{"compound": "C12H16BN6NaS3", "space_group": "P-1", "method": "r2SCAN+rVV10", "mean Bader charge (Na) [e]": 0.88, "mean Bader charge (B) [e]": 2.19, "mean Bader charge (C) [e]": 0.44, "mean Bader charge (N) [e]": -1.41, "mean Bader charge (H) [e]": 0.04, "mean Bader charge (S) [e]": -0.18}